Simulation summary

According to r2SCAN-D4//rev-vdW-DF2, solid Ti(C5H10NO2)4 (C5H10NO2 has SMILES CCN(CC)C(=O)[O-]) (molecular crystal, space group P21/c, 4 formula units per primitive cell, an ordered model of a disordered crystal) (remark: the same calculation in rev-vdW-DF2 missed its lab check on differences between like compounds; a free molecule wasn't fully relaxed) has a static sublimation energy (no vibrations) of 184.6 kJ/mol, a sublimation enthalpy at 298 K (estimated as the static energy minus 2RT) of 179.7 kJ/mol and a D4 dispersion part of the static sublimation energy of 106.4 kJ/mol.